LiBaIrF6 (P312)
functional: r2SCAN shifted to the HSE06 gap+SOC
refractive index at long wavelengths: 1.53
electronic permittivity: 2.35
refractive index at 589 nm: 1.54
birefringence at long wavelengths: 0.005
birefringence at 589 nm: 0.005
Abbe number: 72

orthorhombic KTl4I5 (Immm, orthorhombic)
functional: r2SCAN+rVV10 shifted to the HSE06 gap
refractive index at long wavelengths: 2.25
electronic permittivity: 5.08
refractive index at 589 nm: 2.41
birefringence at long wavelengths: 0.026
birefringence at 589 nm: 0.043
Abbe number: 10